DFT results

| compound | system | theory | remark | result |
|---|---|---|---|---|
| cleavage of CH₃OH* into CH₂OH* and H* on the (0001) face of ruthenium predosed with 3.1 Me-amd per square nanometre | 1.59 nm² cell, Me-amd: N,N'-dimethylacetamidinate | harmonic transition-state theory on rev-vdW-DF2 | this method missed its lab check on clean surfaces' barriers | log10 of the forward rate constant in s⁻¹ (200 °C) 3.2; log10 of the forward rate constant in s⁻¹ (300 °C) 4.4; log10 of the forward rate constant in s⁻¹ (400 °C) 5.3; log10 of the backward rate constant in s⁻¹ (300 °C, per site at unit coverages) 4.1; log10 of the reaction probability per collision from the gas (300 °C, if the layer doesn't block it) -8.6 |
| (CH₃)₂NNH₂(a) → CH₃N(CH₃)NH(a) + H(a) on the Pt(111) facet | - | harmonic transition-state theory on RPBE//rev-vdW-DF2 | - | log10 of the forward rate constant in s⁻¹ (200 °C) 0.9; log10 of the forward rate constant in s⁻¹ (300 °C) 2.9; log10 of the forward rate constant in s⁻¹ (400 °C) 4.2; log10 of the backward rate constant in s⁻¹ (300 °C, per site at unit coverages) 6.6; log10 of the reaction probability per collision from the gas (300 °C) -9.7 |
| the reaction Co(Me-amd)2* → Co(CH3NC(CH3)NCH2)(Me-amd)* + H* on Co/Si-terminated CoSi2(110) | Me-amd: N,N'-dimethylacetamidinate | harmonic transition-state theory on RPBE//rev-vdW-DF2 | - | log10 of the forward rate constant in s⁻¹ (200 °C) 3.1; log10 of the forward rate constant in s⁻¹ (300 °C) 4.8; log10 of the forward rate constant in s⁻¹ (400 °C) 6.1; log10 of the backward rate constant in s⁻¹ (300 °C, per site at unit coverages) 1.0; log10 of the reaction probability per collision from the gas (300 °C) -16.1 |
| HfNF₂* → HfF₂* + N* on the Hf/N-terminated HfN(100) surface | - | harmonic transition-state theory on optB88-vdW//rev-vdW-DF2 | the same calculation in rev-vdW-DF2 missed its lab check on barriers; the saddle has no imaginary mode on a rigid slab; a much lower path may exist | log10 of the forward rate constant in s⁻¹ (200 °C) -16.4; log10 of the forward rate constant in s⁻¹ (300 °C) -11.2; log10 of the forward rate constant in s⁻¹ (400 °C) -7.5; log10 of the backward rate constant in s⁻¹ (300 °C, per site at unit coverages) 7.5 |
| reaction Rh(cod)(Cp)* → Rh(cyclo[CH2CH2CHCHCH2CHCHCH])(Cp)* + H* on Rh(211) precovered with 7.9 NH per nm² | 1.78 nm² cell, cod: 1,5-cyclooctadiene | harmonic transition-state theory on optB88-vdW//rev-vdW-DF2 | the same calculation in rev-vdW-DF2 missed its lab check on clean surfaces' barriers; may be too fast, as any rise to the separated fragments isn't counted | log10 of the forward rate constant in s⁻¹ (200 °C) -0.1; log10 of the forward rate constant in s⁻¹ (300 °C) 2.1; log10 of the forward rate constant in s⁻¹ (400 °C) 3.7 |
| AlH₃Cl* → AlH₂Cl* + H* on Al/Cu-terminated η2-CuAl(001) (axes b < c < a) | - | harmonic transition-state theory on r2SCAN+rVV10//rev-vdW-DF2 | the same calculation in rev-vdW-DF2 missed its lab check on barriers | log10 of the forward rate constant in s⁻¹ (200 °C) 6.4; log10 of the forward rate constant in s⁻¹ (300 °C) 7.6; log10 of the forward rate constant in s⁻¹ (400 °C) 8.3; log10 of the backward rate constant in s⁻¹ (300 °C, per site at unit coverages) 10.0 |
| dissociation step *CH₂OH → *CH₂ + *OH on the (110) facet of RuAl terminated by both Al and Ru | - | harmonic transition-state theory on r2SCAN+rVV10//rev-vdW-DF2 | the same calculation in rev-vdW-DF2 missed its lab check on barriers; the slab's lower magnetic state isn't used | log10 of the forward rate constant in s⁻¹ (200 °C) 11.8; log10 of the forward rate constant in s⁻¹ (300 °C) 12.1; log10 of the forward rate constant in s⁻¹ (400 °C) 12.3; log10 of the backward rate constant in s⁻¹ (300 °C, per site at unit coverages) 1.1 |
| the reaction Al(N(CH3)2)3Cl* → Al(N(CH3)2)2Cl* + N(CH3)2* on Al-terminated NiAl(100) | - | harmonic transition-state theory on r2SCAN+rVV10//rev-vdW-DF2 | the same calculation in rev-vdW-DF2 missed its lab check on barriers | log10 of the forward rate constant in s⁻¹ (200 °C) 5.7; log10 of the forward rate constant in s⁻¹ (300 °C) 7.0; log10 of the forward rate constant in s⁻¹ (400 °C) 7.9; log10 of the backward rate constant in s⁻¹ (300 °C, per site at unit coverages) -0.6 |
| bond cleavage in adsorbed SiF₂ yielding SiF* + F* on the Mo/Si termination of tetragonal MoSi₂(110) | - | harmonic transition-state theory on rev-vdW-DF2 | this method missed its lab check on barriers | log10 of the forward rate constant in s⁻¹ (200 °C) 2.6; log10 of the forward rate constant in s⁻¹ (300 °C) 4.3; log10 of the forward rate constant in s⁻¹ (400 °C) 5.5; log10 of the backward rate constant in s⁻¹ (300 °C, per site at unit coverages) 8.3; log10 of the reaction probability per collision from the gas (300 °C) 0.0 |
| the reaction HCHO* → HCO* + H* on Mo(110) precovered with 1.1 PhMe per nm² | 1.75 nm² cell | harmonic transition-state theory on optB88-vdW//rev-vdW-DF2 | the same calculation in rev-vdW-DF2 missed its lab check on clean surfaces' barriers | log10 of the forward rate constant in s⁻¹ (200 °C) 9.8; log10 of the forward rate constant in s⁻¹ (300 °C) 10.4; log10 of the forward rate constant in s⁻¹ (400 °C) 10.8; log10 of the backward rate constant in s⁻¹ (300 °C, per site at unit coverages) 5.5 |
| reaction Ir(hfac)(CO)2* → Ir(CO)2* + hfac* on Ir(211) precovered with 2.2 Si per nm² | 1.82 nm² cell, hfac: hexafluoroacetylacetonate | harmonic transition-state theory on r2SCAN+rVV10//rev-vdW-DF2 | the same calculation in rev-vdW-DF2 missed its lab check on clean surfaces' barriers; the barrier may be too high, as the path starts above the reactants' lowest state; the saddle has no imaginary mode on a rigid slab; may be too fast, as any rise to the separated fragments isn't counted | log10 of the forward rate constant in s⁻¹ (200 °C) 4.7; log10 of the forward rate constant in s⁻¹ (300 °C) 5.9; log10 of the forward rate constant in s⁻¹ (400 °C) 6.8; log10 of the reaction probability per collision from the gas (300 °C) 0.0 |
| reaction Si2H6* → 2 SiH3* on Ni/Si-terminated NiSi(111) precovered with 1.9 dmap per nm² | 1.54 nm² cell, dmap: 1-dimethylamino-2-propoxide | harmonic transition-state theory on r2SCAN+rVV10//rev-vdW-DF2 | the same calculation in rev-vdW-DF2 missed its lab check on clean surfaces' barriers; an adsorbed state may be short-lived; the layer has a lower arrangement that the search missed | log10 of the forward rate constant in s⁻¹ (200 °C) 8.1; log10 of the forward rate constant in s⁻¹ (300 °C) 8.8; log10 of the forward rate constant in s⁻¹ (400 °C) 9.3 |
| decomposition of adsorbed Si₃H₈ to adsorbed SiH₃SiH₂SiH₂ and adsorbed H on silicon-terminated Mo₃Si(110) with 8.9 preadsorbed silicon atoms per square nanometer | in-plane cell area 1.35 nm² | harmonic transition-state theory on r2SCAN+rVV10//rev-vdW-DF2 | the same calculation in rev-vdW-DF2 missed its lab check on clean surfaces' barriers | log10 of the forward rate constant in s⁻¹ (200 °C) 7.6; log10 of the forward rate constant in s⁻¹ (300 °C) 8.1; log10 of the forward rate constant in s⁻¹ (400 °C) 8.6; log10 of the backward rate constant in s⁻¹ (300 °C, per site at unit coverages) 0.3; log10 of the reaction probability per collision from the gas (300 °C) -3.7 |
| reaction Al(CH3)2Cl* → Al(CH3)2* + Cl* on Al-terminated θ-CuAl2(001) precovered with 8.2 Cl per nm² | in-plane cell area 1.46 nm² | harmonic transition-state theory on optB88-vdW//rev-vdW-DF2 | the same calculation in rev-vdW-DF2 missed its lab check on clean surfaces' barriers; the surface itself rearranges; the layer rearranges into a higher form than its reference, and a lower one may exist; only an estimate, as no saddle converged; may be too fast, as any rise to the separated fragments isn't counted | log10 of the forward rate constant in s⁻¹ (200 °C) -5.3; log10 of the forward rate constant in s⁻¹ (300 °C) -2.6; log10 of the forward rate constant in s⁻¹ (400 °C) -0.7; log10 of the reaction probability per collision from the gas (300 °C, if the layer doesn't block it) -14.5 |
| the reaction Al(CH3O)(CH3)* → Al(CH3O)* + CH3* on Al-terminated D023-ZrAl3(110) | - | harmonic transition-state theory on rev-vdW-DF2 | this method missed its lab check on barriers | log10 of the forward rate constant in s⁻¹ (200 °C) 3.3; log10 of the forward rate constant in s⁻¹ (300 °C) 5.0; log10 of the forward rate constant in s⁻¹ (400 °C) 6.2; log10 of the backward rate constant in s⁻¹ (300 °C, per site at unit coverages) 11.7 |
| CH₂CHCHC_ads → CHCHCHC_ads + H_ads on aluminum-terminated Ni₂Al₃(101̄1) | - | harmonic transition-state theory on RPBE//rev-vdW-DF2 | - | log10 of the forward rate constant in s⁻¹ (200 °C) 3.6; log10 of the forward rate constant in s⁻¹ (300 °C) 5.2; log10 of the forward rate constant in s⁻¹ (400 °C) 6.4; log10 of the backward rate constant in s⁻¹ (300 °C, per site at unit coverages) 5.6 |
| Cl atom transfer from adsorbed SiClCH3 to the Si-terminated Mo5Si3(110) surface, leaving SiCH3* | - | harmonic transition-state theory on rev-vdW-DF2 | this method missed its lab check on barriers | log10 of the forward rate constant in s⁻¹ (200 °C) 5.2; log10 of the forward rate constant in s⁻¹ (300 °C) 6.5; log10 of the forward rate constant in s⁻¹ (400 °C) 7.5; log10 of the backward rate constant in s⁻¹ (300 °C, per site at unit coverages) 3.2 |
| the reaction H2* → 2 H* on Si-terminated PtSi(011) (axes b < a < c) precovered with 6.3 Cl per nm² | 1.58 nm² cell | harmonic transition-state theory on optB88-vdW//rev-vdW-DF2 | the same calculation in rev-vdW-DF2 missed its lab check on clean surfaces' barriers; the surface itself rearranges | log10 of the forward rate constant in s⁻¹ (200 °C) 2.1; log10 of the forward rate constant in s⁻¹ (300 °C) 3.3; log10 of the forward rate constant in s⁻¹ (400 °C) 4.2; log10 of the backward rate constant in s⁻¹ (300 °C, per site at unit coverages) 7.6; log10 of the reaction probability per collision from the gas (300 °C, if the layer doesn't block it) -7.6 |
| reaction Sc(acac)3* → Sc(acac)2* + acac* on Al/Sc-terminated Al3Sc(111) precovered with 3.4 C2H5 per nm² | 2.03 nm² cell, acac: acetylacetonate | harmonic transition-state theory on optB88-vdW//rev-vdW-DF2 | the same calculation in rev-vdW-DF2 missed its lab check on clean surfaces' barriers; the layer rearranges into a higher form than its reference, and a lower one may exist; DFT didn't follow the whole path; may be too fast, as any rise to the separated fragments isn't counted | log10 of the forward rate constant in s⁻¹ (200 °C) 4.5; log10 of the forward rate constant in s⁻¹ (300 °C) 6.1; log10 of the forward rate constant in s⁻¹ (400 °C) 7.2 |
| reaction Ti(CH3)Cp2* → TiCp2* + CH3* on Si/Ti-terminated C54-TiSi2(131) (axes a < b < c) | - | harmonic transition-state theory on r2SCAN+rVV10//rev-vdW-DF2 | the same calculation in rev-vdW-DF2 missed its lab check on barriers; an adsorbate's ring lies on the surface, and has nearly left its metal | log10 of the forward rate constant in s⁻¹ (200 °C) 6.9; log10 of the forward rate constant in s⁻¹ (300 °C) 8.0; log10 of the forward rate constant in s⁻¹ (400 °C) 8.8; log10 of the backward rate constant in s⁻¹ (300 °C, per site at unit coverages) 1.6 |
| elementary step SiI₂CH₃* → SiICH₃* + I* on the Si-terminated ZrSi₂(021) surface, axes c < a < b | - | harmonic transition-state theory on r2SCAN+rVV10//rev-vdW-DF2 | the same calculation in rev-vdW-DF2 missed its lab check on barriers | log10 of the forward rate constant in s⁻¹ (200 °C) 9.0; log10 of the forward rate constant in s⁻¹ (300 °C) 9.7; log10 of the forward rate constant in s⁻¹ (400 °C) 10.2; log10 of the backward rate constant in s⁻¹ (300 °C, per site at unit coverages) 1.6 |
| reaction Co(EtCp)2* + O* → Co(EtCp)* + cyclo[C(CH2CH3)(O)CHCHCHCH]* on Co(0001) | - | harmonic transition-state theory on optB88-vdW//rev-vdW-DF2 | the same calculation in rev-vdW-DF2 missed its lab check on barriers; the program warned about an electronic state; the path may rise further; only an estimate, as no saddle converged | log10 of the forward rate constant in s⁻¹ (200 °C, per site at unit coverages) -6.3; log10 of the forward rate constant in s⁻¹ (300 °C, per site at unit coverages) -3.1; log10 of the forward rate constant in s⁻¹ (400 °C, per site at unit coverages) -0.8; log10 of the backward rate constant in s⁻¹ (300 °C, per site at unit coverages) -5.0 |
| reaction Ti(cyclo[CCHCHCHCH])(N(CH3)2)3* → Ti(N(CH3)2)3* + cyclo[CCHCHCHCH]* on Si-terminated TiSi(210) (axes b < c < a) | - | harmonic transition-state theory on rev-vdW-DF2 | this method missed its lab check on barriers; an adsorbate's ring lies on the surface, and has nearly left its metal | log10 of the forward rate constant in s⁻¹ (200 °C) 1.9; log10 of the forward rate constant in s⁻¹ (300 °C) 3.7; log10 of the forward rate constant in s⁻¹ (400 °C) 4.9 |
| acac* + HCOOH* → Hacac* + HCOO* on Cu(111) | Hacac: acetylacetone (enol), acac: acetylacetonate | harmonic transition-state theory on optB88-vdW//rev-vdW-DF2 | the same calculation in rev-vdW-DF2 missed its lab check on barriers; no saddle, as the path falls straight to the products | log10 of the forward rate constant in s⁻¹ (200 °C, per site at unit coverages) 11.0; log10 of the forward rate constant in s⁻¹ (300 °C, per site at unit coverages) 10.9; log10 of the forward rate constant in s⁻¹ (400 °C, per site at unit coverages) 10.8; log10 of the backward rate constant in s⁻¹ (300 °C, per site at unit coverages) 6.8 |
| splitting of surface-bound SiHCl₃ into surface-bound SiHCl₂ and Cl on the Co/Si-terminated (100) face of CoSi already carrying 3.4 CO adsorbates per square nanometer | in-plane cell area 1.17 nm² | harmonic transition-state theory on RPBE//rev-vdW-DF2 | an adsorbed state may be short-lived; only an estimate, as no saddle converged | log10 of the forward rate constant in s⁻¹ (200 °C) 9.0; log10 of the forward rate constant in s⁻¹ (300 °C) 9.6; log10 of the forward rate constant in s⁻¹ (400 °C) 10.1 |
| TiI₄* dissociation to TiI₃* + I* on the (110) face of Al-terminated Al₃Ti carrying 3.6 CH₃CH(CH₂)CH₃ per nm² | in-plane cell area 1.4 nm² | harmonic transition-state theory on r2SCAN+rVV10//rev-vdW-DF2 | the same calculation in rev-vdW-DF2 missed its lab check on clean surfaces' barriers; it may split as it lands; may be too fast, as any rise to the separated fragments isn't counted | log10 of the forward rate constant in s⁻¹ (200 °C) 5.3; log10 of the forward rate constant in s⁻¹ (300 °C) 6.6; log10 of the forward rate constant in s⁻¹ (400 °C) 7.5 |